crystal	symmetry	theory	remark	result
LiCaPO4	P31c	r2SCAN	signs depend on the cell's orientation	second harmonic generation (SHG) coefficient d$_{11}$ 0.66 pm/V; second harmonic generation (SHG) coefficient d$_{33}$ -0.04 pm/V; second harmonic generation (SHG) coefficient d$_{31}$ 0.00 pm/V
Nb$_3$Sc$_{11}$O$_{24}$	No. 1	r2SCAN	signs depend on the cell's orientation	second harmonic generation (SHG) coefficient d$_{22}$ -0.78 pm/V; second harmonic generation (SHG) coefficient d$_{11}$ 0.63 pm/V; second harmonic generation (SHG) coefficient d$_{33}$ -0.54 pm/V; second harmonic generation (SHG) coefficient d$_{32}$ 0.53 pm/V; second harmonic generation (SHG) coefficient d$_{23}$ -0.33 pm/V; second harmonic generation (SHG) coefficient d$_{12}$ 0.27 pm/V
KIO$_3$ (potassium iodate)	No. 161	r2SCAN	signs depend on the cell's orientation	second harmonic generation (SHG) coefficient d$_{31}$ -7.50 pm/V; second harmonic generation (SHG) coefficient d$_{33}$ -7.34 pm/V; second harmonic generation (SHG) coefficient d$_{22}$ -4.61 pm/V
Sn$_2$ZnBeAs$_4$	No. 82	r2SCAN	signs depend on the cell's orientation	second harmonic generation (SHG) coefficient d$_{14}$ 88.8 pm/V; second harmonic generation (SHG) coefficient d$_{31}$ -21.3 pm/V
Mg$_3$CaSi$_4$O$_{12}$	No. 5	r2SCAN	signs depend on the cell's orientation	second harmonic generation (SHG) coefficient d$_{16}$ -0.22 pm/V; second harmonic generation (SHG) coefficient d$_{23}$ 0.20 pm/V; second harmonic generation (SHG) coefficient d$_{14}$ 0.19 pm/V; second harmonic generation (SHG) coefficient d$_{22}$ -0.13 pm/V
Zr$_3$Lu$_4$O$_{12}$	No. 1	r2SCAN	signs depend on the cell's orientation	second harmonic generation (SHG) coefficient d$_{32}$ -0.25 pm/V; second harmonic generation (SHG) coefficient d$_{14}$ 0.21 pm/V; second harmonic generation (SHG) coefficient d$_{23}$ 0.15 pm/V; second harmonic generation (SHG) coefficient d$_{13}$ 0.02 pm/V
Rb$_2$Bi$_2$Se$_3$O$_9$F$_2$	No. 8	r2SCAN	signs depend on the cell's orientation	second harmonic generation (SHG) coefficient d$_{33}$ 3.95 pm/V; second harmonic generation (SHG) coefficient d$_{11}$ -2.17 pm/V; second harmonic generation (SHG) coefficient d$_{12}$ 2.02 pm/V; second harmonic generation (SHG) coefficient d$_{13}$ 1.61 pm/V; second harmonic generation (SHG) coefficient d$_{32}$ -1.46 pm/V; second harmonic generation (SHG) coefficient d$_{31}$ -1.32 pm/V
Ga$_7$ScN$_8$	No. 8	r2SCAN	signs depend on the cell's orientation	second harmonic generation (SHG) coefficient d$_{11}$ 8.05 pm/V; second harmonic generation (SHG) coefficient d$_{13}$ -4.84 pm/V; second harmonic generation (SHG) coefficient d$_{12}$ -4.61 pm/V; second harmonic generation (SHG) coefficient d$_{32}$ 2.97 pm/V; second harmonic generation (SHG) coefficient d$_{33}$ -2.73 pm/V; second harmonic generation (SHG) coefficient d$_{31}$ -0.16 pm/V
WMg$_2$CaO$_6$	No. 146	r2SCAN	signs depend on the cell's orientation	second harmonic generation (SHG) coefficient d$_{33}$ 3.37 pm/V; second harmonic generation (SHG) coefficient d$_{22}$ -2.90 pm/V; second harmonic generation (SHG) coefficient d$_{31}$ 0.50 pm/V; second harmonic generation (SHG) coefficient d$_{11}$ 0.32 pm/V
Sr3CaHf4O12	Pm	r2SCAN	signs depend on the cell's orientation	second harmonic generation (SHG) coefficient d$_{11}$ 0.50 pm/V; second harmonic generation (SHG) coefficient d$_{12}$ -0.23 pm/V; second harmonic generation (SHG) coefficient d$_{13}$ -0.18 pm/V; second harmonic generation (SHG) coefficient d$_{32}$ 0.16 pm/V; second harmonic generation (SHG) coefficient d$_{33}$ -0.02 pm/V; second harmonic generation (SHG) coefficient d$_{31}$ 0.02 pm/V
BiSr$_4$NTe	No. 107	r2SCAN	signs depend on the cell's orientation	second harmonic generation (SHG) coefficient d$_{31}$ 14.4 pm/V; second harmonic generation (SHG) coefficient d$_{33}$ 13.4 pm/V
SnGaInF$_6$	No. 156	r2SCAN	signs depend on the cell's orientation	second harmonic generation (SHG) coefficient d$_{22}$ 1.30 pm/V; second harmonic generation (SHG) coefficient d$_{31}$ 0.75 pm/V; second harmonic generation (SHG) coefficient d$_{33}$ -0.60 pm/V